Computed values

Q: What does LDA give for CoPd2 [Immm, #71] (spins 90° spiral)?
A: The density of states within about 0.4 eV of the Fermi energy is 1.280 states/eV per atom and the highest spin magnetic moment among all atomic sites is 2.024 Bohr magnetons.

Q: What does SevenNet-l3i5 (machine-learned potential) give for CaBiSe2F [P4/nmm, #129]?
A: The polycrystalline shear modulus in the Voigt-Reuss-Hill approximation is 17.33 GPa, the Hill Young's modulus E_H is 46.18 GPa, the elastic stiffness coefficient c11 is 85.36 GPa, the elastic stiffness coefficient c12 is 47.87 GPa, the elastic stiffness coefficient c13 is 25.64 GPa and the elastic stiffness coefficient c33 is 59.46 GPa.

Q: What does PBEsol+DMFT give for FeGa [Pm-3m]?
A: The largest long-lived d-shell local moment in the paramagnetic state is 0.937 Bohr magnetons, the maximum short-time (τ = 0) d-shell moment is 1.934 Bohr magnetons and the quasiparticle mass enhancement is 2.110.

Task: estimate the PET-OMAD-S (machine-learned potential) result for MgCd3Se3Te [Pmm2, #25] (+1% biaxial strain in the (001) plane).
Answer: strain energy per atom 1.498 meV/atom and average in-plane normal stress (+ tensile, − compressive) 1.039 GPa

Q: What does PBEsol give for Fe2NiRhGe8 [Immm, #71]?
A: The density of states within about 0.4 eV of the Fermi energy is 0.390 states/eV per atom, the spin polarization ratio near the Fermi energy is 17.48 % and the highest spin magnetic moment among all atomic sites is 0.721 Bohr magnetons.

Q: What does GFN1-xTB (tight binding) give for W2TiS6 [P-6m2] (remark: doubtful: it relaxed to a cell whose proportions differ from the given one's by over 8%)?
A: The average volume per atom is 17 A^3/atom.

Q: What does PBEsol give for PdNiAuIn [Pmmm]?
A: The unit-cell parameter a is 3.769 Å, the b is 3.993 Å, the lattice parameter c is 4.072 Å, the volumetric mass density is 12.92 g/cm³ and the average nearest-neighbor distance is 2.746 Å.

Task: estimate the LDA result for Cu3Ga [Pm-3m].
Answer: density of states within about 0.2 eV of the Fermi energy 0.291 states/eV per atom and mean magnitude of the group velocity on the Fermi surface 10.78 10⁵ m/s

Q: What does MACE-MPA-0 (machine-learned potential) give for delta-tungsten mononitride [P-6m2, #187] (remark: doubtful)?
A: The energy relative to the P63mc phase is -38.51 meV/atom.

Q: What does vdW-DF2 give for BaZnPb2 [I4/mmm, #139] (remark: doubtful: it includes the strain energy of another functional's geometry)?
A: The formation energy is -0.3 eV per atom.

Task: estimate the r2SCAN+D3(BJ) result for C12H8O4S4 [C2221, #20] (+2.4% biaxial strain in the (001) plane).
Answer: calculated energy gap 1.7 eV

Q: What does r²SCAN give for Sr3Ca5Ni2S12 [R32, #155] (-2.4% biaxial strain in the (11-20) plane)?
A: The calculated E_g (direct) is 0.411 eV.